Simulation summary

CaScGa (space group P4/nmm, no. 129); PBEsol; DOS near EF (about ±0.2 eV) 0.706 states/eV per atom; VRH shear modulus G 19.28 GPa; VRH Young's modulus 50.39 GPa; C11 66.52 GPa; C12 19.31 GPa; C13 40.38 GPa
GeSi2 (space group P-3m1, no. 164), at 1.5 GPa; B3PW91; calculated min. direct gap 2.444 eV